First-principles data

Q: What does DFT-r2SCAN give for CoTi4Se8 (C2/m, no. 12)?
A: The free-carrier plasma frequency is 1.90 eV, the root mean square (RMS) electron velocity on the Fermi surface is 2.86 ×10⁵ m/s, the bulk resistivity × electron mean free path is 40.4 ×10⁻¹⁶ Ω m², the lowest Drude plasma frequency is 1.11 eV, the ħω_p (max) is 2.23 eV and the ρλ along the most favorable axis is 29.9 ×10⁻¹⁶ Ω m².

Task: estimate the DFT-r2SCAN result for ScHf (R-3m, no. 166).
Answer: free-carrier plasma frequency 3.00 eV, root mean square (RMS) electron velocity on the Fermi surface 2.84 ×10⁵ m/s, bulk resistivity × electron mean free path 16.4 ×10⁻¹⁶ Ω m², lowest Drude plasma frequency 1.09 eV, ħω_p (max) 3.59 eV and ρλ along the most favorable axis 11.6 ×10⁻¹⁶ Ω m²

Task: estimate the DFT-r2SCAN result for Mg3Zn5 (Cmmm).
Answer: free-carrier plasma frequency 8.34 eV, root mean square (RMS) electron velocity on the Fermi surface 12.1 ×10⁵ m/s, bulk resistivity × electron mean free path 8.94 ×10⁻¹⁶ Ω m², lowest Drude plasma frequency 8.06 eV, ħω_p (max) 8.54 eV and ρλ along the most favorable axis 8.42 ×10⁻¹⁶ Ω m²

Q: What does DFT-r2SCAN give for NiCrN2 (I-42d, no. 122)?
A: The free-carrier plasma frequency is 2.79 eV, the root mean square (RMS) electron velocity on the Fermi surface is 3.25 ×10⁵ m/s, the bulk resistivity × electron mean free path is 22.2 ×10⁻¹⁶ Ω m², the lowest Drude plasma frequency is 2.73 eV, the ħω_p (max) is 2.92 eV and the ρλ along the most favorable axis is 20.6 ×10⁻¹⁶ Ω m².

Task: estimate the DFT-r2SCAN result for Eu2Zn2P3 (C2/m, no. 12).
Answer: free-carrier plasma frequency 0.87 eV, root mean square (RMS) electron velocity on the Fermi surface 2.32 ×10⁵ m/s, bulk resistivity × electron mean free path 163 ×10⁻¹⁶ Ω m², lowest Drude plasma frequency 0.61 eV, ħω_p (max) 1.19 eV and ρλ along the most favorable axis 93.0 ×10⁻¹⁶ Ω m²

Q: What does DFT-r2SCAN give for NiCu9Au2 (P-1, no. 2)?
A: The free-carrier plasma frequency is 6.44 eV, the root mean square (RMS) electron velocity on the Fermi surface is 8.50 ×10⁵ m/s, the bulk resistivity × electron mean free path is 10.5 ×10⁻¹⁶ Ω m², the lowest Drude plasma frequency is 6.11 eV, the ħω_p (max) is 6.89 eV and the ρλ along the most favorable axis is 9.25 ×10⁻¹⁶ Ω m².

Q: What does DFT-r2SCAN give for Sc2NiIr (P4/mmm, no. 123)?
A: The free-carrier plasma frequency is 5.17 eV, the root mean square (RMS) electron velocity on the Fermi surface is 5.65 ×10⁵ m/s, the bulk resistivity × electron mean free path is 11.0 ×10⁻¹⁶ Ω m², the lowest Drude plasma frequency is 4.44 eV, the ħω_p (max) is 6.37 eV and the ρλ along the most favorable axis is 7.99 ×10⁻¹⁶ Ω m².

Q: What does DFT-r2SCAN give for Zr2Cr4Ga3N3 (C2/c, no. 15)?
A: The free-carrier plasma frequency is 1.64 eV, the root mean square (RMS) electron velocity on the Fermi surface is 1.44 ×10⁵ m/s, the bulk resistivity × electron mean free path is 30.3 ×10⁻¹⁶ Ω m², the lowest Drude plasma frequency is 0.88 eV, the ħω_p (max) is 1.91 eV and the ρλ along the most favorable axis is 22.5 ×10⁻¹⁶ Ω m².